crystal	symmetry	case	method	result
CaPt₂GeSi	No. 129	neutral platinum self-interstitial (Ptᵢ), supercell size: 30 atoms	mTASK	density of states within about 0.4 eV of the Fermi level 0.329 states/eV per atom
Ni5PdFe2	I4/mmm	-	HSE06 hybrid DFT	net magnetic moment 1.47 μB per atom
Cu₃Al₂InSe₆	No. 5	-	optB88-vdW	volume 23.0 Å³ per atom
Y2RhZn6	P-3m1	(11-20) surface, 8.4 Å film	HSE12s	density of states within about 0.2 eV of the Fermi level 0.512 states/eV per atom